Simulation summary

Q: What does r2SCAN+rVV10 give for the (111) AlCu₃Ge₄Li₇ surface (P4̄3m, no. 215) (differently terminated)?
A: The surface energy γ is 1.06 J m-2.

In the lab, Bi2Se3 (R-3m) shows a band gap of 0.27 eV (tetradymite, 298 K).
Task: estimate the HSE06+D3 result for Bi₂Se₃ (R3̄m, no. 166).
Answer: calculated bandgap 0.58 eV

Task: estimate the r²SCAN result for FO₄Sm₃ (R3̄m, no. 166) (temperature: 300).
Answer: lattice thermal conductivity κ_L in the c direction at room temperature from the phonon BTE with the r2SCAN functional 2.78 W/(m K)

Q: What does r2SCAN+rVV10, for the best-conducting or the mean polarisation give for Ge₂La₂S₄Sr₃ (R3̄m, no. 166) (remark: above a zero of ε1 at 0.64 eV that is too damped to count)?
A: The lowest plasmon resonance energy (max-conductivity or avg. polarization) is 11.79 eV.

Q: What does r2SCAN+U give for Mn₃O₈Ti (P1̄, no. 2)?
A: The enthalpy of formation is -2.19 eV per atom.

Task: estimate the HSE result for AgCdNbO₆Ti (R3, no. 146).
Answer: calculated direct gap E_g^dir 3.72 eV, calculated band-gap energy (incl. SOC) 3.56 eV, volumetric mass density 6.45 g/cc and energy relative to the most stable decomposition products 62 meV per atom

Q: What does PBEsol+DMFT at 600 K with no U on the anions give for MnPtO4 (P2/c) (double counting: following, bands: pbesol, kelvin: 600, wavelength: 633)?
A: The energy gap of the paramagnetic state in the DFT+DMFT calculation of optical properties is 0.7 eV, the DMFT reflectance at 633 nm is 35 %, the α_DMFT(λ = 633 nm) is 22.4 per μm, the photon energy at which an insulator's DMFT absorption coefficient reaches 5 μm⁻¹ is 1.1 eV and the DMFT solar absorptance of an insulating film 200 nm thick is 81 %.

As measured, Sb2Te3 (R-3m) has a cohesive energy of 2.53 eV per atom (heats of formation). As measured, Sb2Te3 (rhombohedral, R-3m) has a density of 6.5 g/cm³.
Q: What does r2SCAN+rVV10 give for Sb2Te3 (P-3m1)?
A: The volumetric mass density is 6.23 g/cc, the energy relative to the most stable decomposition products is -31 meV per atom and the E_coh per atom is 2.75 eV per atom.

Q: What does r²SCAN give for the (001) Al₁₅Co₁₇ surface (P4/mmm, no. 123)?
A: The surface energy γ is 2.37 J m-2.

Measurements on AgInS2 (I-42d) find a band gap of 1.9 eV (chalcopyrite).
Q: What does r2SCAN+rVV10 give for tetragonal AgInS₂?
A: The calculated direct gap E_g^dir is 0.79 eV.

Q: What does r²SCAN give for Sc2(SeO3)3 (P63/m)?
A: The volumetric mass density is 3.51 g/cc, the energy relative to the most stable decomposition products is -32 meV per atom and the E_coh per atom is 4.88 eV per atom.

Task: estimate the r2SCAN+U result for VMoO5F (P21).
Answer: bulk modulus 36 GPa

Task: estimate the HSE result for Ca2Ru2O7 (Fd-3m).
Answer: calculated bandgap 0.84 eV

Q: What does Boltzmann equation in r2SCAN+U, with O's mass set to 4 give for OV (Pmmn, no. 59) (temperature: 300, mass of: O, mass: 4.0) (remark: without scattering by spins)?
A: The directionally averaged κ_L at room temperature from the r2SCAN+U phonon BTE with one element's mass altered is 121.88 W/(m K), the κ_L along the highest-κ_L direction with one element's mass modified (BTE, r²SCAN+U, 300 K) is 152.13 W/(m K), the r2SCAN+U BTE phonon thermal conductivity κ_ph in the direction of poorest heat conduction at room temperature, with one element's atomic mass changed is 92.09 W/(m K), the r²SCAN+U Boltzmann-transport phonon thermal conductivity anisotropy factor (maximum/minimum) at room temperature with one element's atomic mass altered is 1.65, the isotopically pure κ_lat at room temperature (orientational average, phonon BTE, r²SCAN+U, mass substitution on one element) is 122.05 W/(m K) and the r²SCAN+U phonon BTE thermal conductivity in the a direction at room temperature with a modified mass for one atomic species is 152.13 W/(m K).

Task: estimate the r²SCAN result for Ba₂BrF₇Zn₂ (P2₁/m, no. 11).
Answer: bulk modulus 63 GPa

Task: estimate the HSE result for GaO (Imm2, no. 44).
Answer: calculated direct gap E_g^dir 2.84 eV

Q: What does r2SCAN+rVV10 give for AgAuGa₂Te₄ (I4̄, no. 82) (temperature: 300)?
A: The highest principal lattice thermal conductivity (LTC) at room temperature from an r2SCAN phonon BTE calculation is 0.58 W/(m K), the mean κ_lat at room temperature with no phonon–isotope scattering (r2SCAN phonon BTE) is 0.56 W/(m K), the four-phonon scattering fraction for heat-carrying modes at room temperature from the Boltzmann transport equation with r2SCAN is 33.8 %, the Λ at κ_cum/κ_L = 0.5 (r2SCAN phonon BTE, 300 K) is 6.9 nm, the phononic thermal conductivity κ_ph parallel to the crystallographic a axis at room temperature from the BTE at the r2SCAN level is 0.58 W/(m K) and the b-axis κ_l at room temperature obtained by solving the BTE with the r²SCAN functional is 0.58 W/(m K).

Task: estimate the r²SCAN result for MoN₄V₃ (P6̄m2, no. 187).
Answer: logarithmic average phonon frequency ω_log in r2SCAN 45.5 meV and r2SCAN-calculated λ × mean-squared phonon energy 354 meV²

Q: What does r2SCAN+U give for O₆Pt₂V (C2/m, no. 12)?
A: The net magnetization is 0.05 T and the energy gain of the FM state over the most stable alternative spin configuration is -5 meV per magnetic atom.

Q: What does r²SCAN give for ZnV4Se8 (F-43m)?
A: The bulk modulus is 64 GPa.

Q: What does r²SCAN give for As₂BaGeSn (P4₂mc, no. 105) (temperature: 300)?
A: The highest principal lattice thermal conductivity (LTC) at room temperature from an r2SCAN phonon BTE calculation is 0.91 W/(m K), the mean κ_lat at room temperature with no phonon–isotope scattering (r2SCAN phonon BTE) is 0.90 W/(m K), the four-phonon scattering fraction for heat-carrying modes at room temperature from the Boltzmann transport equation with r2SCAN is 10.1 %, the Λ at κ_cum/κ_L = 0.5 (r2SCAN phonon BTE, 300 K) is 33.7 nm, the phononic thermal conductivity κ_ph parallel to the crystallographic a axis at room temperature from the BTE at the r2SCAN level is 0.91 W/(m K) and the b-axis κ_l at room temperature obtained by solving the BTE with the r²SCAN functional is 0.91 W/(m K).

Q: What does r²SCAN give for AgHfMg₂Rh₂ (P4/mmm, no. 123)?
A: The electrical resistivity due to phonon scattering at room temperature in the direction of highest conductivity, calculated with r²SCAN is 7.33 μΩ·cm, the ρ_max/ρ_min over crystal directions in r2SCAN is 2.12, the electrical resistivity due to phonon scattering at 77 K, calculated with Ziman's formula and the r2SCAN functional is 2.08 μΩ·cm, the temperature coefficient of resistivity (TCR) due to electron-phonon scattering at room temperature, calculated with r2SCAN is 0.355 % per K, the Drude mean free time of electrons at room temperature from the r2SCAN functional is 18.5 fs and the ħω_p (r²SCAN) is 4.83 eV.

Task: estimate the r2SCAN+U result for CuO₂V (C2/m, no. 12).
Answer: bulk modulus 160 GPa

Task: estimate the r²SCAN result for SrTi2O5 (Cmmm).
Answer: high-frequency dielectric constant 6.10, min ω_opt(Γ) -248 cm⁻¹ and max. Gamma-point phonon frequency (incl. LO/TO splitting) 837 cm⁻¹

Q: What does r²SCAN give for the (110) surface of CuAlO2 (I-42d)?
A: The surface energy γ is 1.33 J m-2.

Task: estimate the GGA-PBEsol result for Hf₃O (P3̄1m, no. 162).
Answer: volumetric mass density 13.61 g/cc, energy relative to the most stable decomposition products 26 meV per atom and electronic DOS g(E_F) 0.57 per eV per atom

Q: What does Boltzmann equation in r2SCAN give for AsAuSi (R3m, no. 160) (temperature: 300)?
A: The mean κ_lat at room temperature obtained by solving the phonon Boltzmann equation with r2SCAN force constants is 13.41 W/(m K), the κ_lat along the lowest-conductivity axis (T = 300 K, r²SCAN) is 11.38 W/(m K), the lattice thermal conductivity anisotropy κ_max/κ_min at room temperature (r2SCAN) is 1.5, the mean relative phonon linewidth at room temperature (r2SCAN) is 1.4 % and the wave-like tunneling fraction of the lattice thermal conductivity at room temperature from the Boltzmann transport equation with r2SCAN is 0.19 %.

Task: estimate the r2SCAN+rVV10 result for the (100) Ag₂Bi₄CO₉ surface (Fmm2, no. 42).
Answer: surface energy γ 0.95 J m-2

Q: What does r²SCAN give for Al₂BeO₆Si (P4₂/nmc, no. 137)?
A: The mean atomic volume is 8.5 Å^3/atom.

Q: What does r²SCAN give for CsFe4Te4 (Cmmm)?
A: The magnetic moment per atom is 0.00 μ_B/atom.

Task: estimate the r²SCAN result for MgZnSc6Ti8N16 (P222).
Answer: bulk modulus 246 GPa

Task: estimate the HSE result for B₂Be₂O₅ (P2₁, no. 4) (temperature: 300).
Answer: HSE06 κ_ph(300 K) along the crystallographic c axis from the Peierls–Boltzmann equation 63.09 W/(m K)